tetragonal tungsten trioxide (WO3) (P-42_1m, no. 113), Li on the W site, site fraction 1/8; DFT-PBEsol (remark: doubtful: a missing or small moment may come from starting with too little spin, or none); calculated E_gap (HOMO-LUMO) 0.000 eV
monoclinic niobium pentoxide (Nb2O5) (C2/m, no. 12), Co on the Nb site, doped with 12.5% cobalt; DFT-HSE06; calculated E_gap (HOMO-LUMO) 1.751 eV; M_tot per cell 4 μB; maximum spin magnetic moment on a single atom 2.587 μB